Computed values

[r2SCAN] KLiPdCl6 (P312), -2.4% biaxial strain in the (11-20) plane, other dimensions held: energy difference ΔE with respect to the unstrained lattice = 3.781 meV per atom, direction-averaged in-plane stress σip (positive for tension) = -1.009 GPa
[AM05] antiperovskite Sr3SnO (Pm-3m), +0.8% uniaxial strain along [001]: energy difference ΔE with respect to the unstrained lattice = 0.407 meV per atom, stress along the uniaxial loading direction (positive for tension) = 0.640 GPa
[r2SCAN] Ag3AuTeSe (R3), -1.6% biaxial strain in the (0001) plane: energy difference ΔE with respect to the unstrained lattice = 3.339 meV per atom, direction-averaged in-plane stress σip (positive for tension) = -1.398 GPa
[SevenNet-l3i5 (machine-learned potential)] ilmenite-type ZnSnO3 (R-3), +1.5% biaxial strain in the (0001) plane: energy difference ΔE with respect to the unstrained lattice = 5.253 meV per atom, direction-averaged in-plane stress σip (positive for tension) = 4.645 GPa
[optPBE-vdW] Rb5AuI4 (I4/mmm), +1.5% biaxial strain in the (001) plane: energy difference ΔE with respect to the unstrained lattice = 1.964 meV per atom, direction-averaged in-plane stress σip (positive for tension) = 0.416 GPa
[HSE12] V2Ru3Zn (P4/mmm), -0.8% uniaxial strain along [001]: energy difference ΔE with respect to the unstrained lattice = 0.830 meV per atom, stress along the uniaxial loading direction (positive for tension) = -2.401 GPa
[PBEsol] GaPOS3 (P1), -2.4% uniaxial strain along [001]: energy difference ΔE with respect to the unstrained lattice = 1.080 meV per atom, stress along the uniaxial loading direction (positive for tension) = -0.681 GPa
[CHGNet 0.3.0 (machine-learned potential)] Ti2CuPd5 (I4/mmm), -3.6% biaxial strain in the (001) plane: energy difference ΔE with respect to the unstrained lattice = 19.76 meV per atom, direction-averaged in-plane stress σip (positive for tension) = -6.521 GPa
[WC] Cs2K2ZnP2 (R-3m), -0.75% biaxial strain in the (11-20) plane: energy difference ΔE with respect to the unstrained lattice = 0.471 meV per atom, direction-averaged in-plane stress σip (positive for tension) = -0.273 GPa
[PBEsol] WAlO4 (C2/m), -1% biaxial strain in the (001) plane: energy difference ΔE with respect to the unstrained lattice = 2.504 meV per atom, direction-averaged in-plane stress σip (positive for tension) = -4.075 GPa
[PBEsol] chalcopyrite zinc tin arsenide, -0.5% biaxial strain in the (001) plane: energy difference ΔE with respect to the unstrained lattice = 0.340 meV per atom, direction-averaged in-plane stress σip (positive for tension) = -0.445 GPa
[MS1] MgZn2O3 (I-4m2), -1% biaxial strain in the (001) plane: energy difference ΔE with respect to the unstrained lattice = 0.778 meV per atom, direction-averaged in-plane stress σip (positive for tension) = -1.015 GPa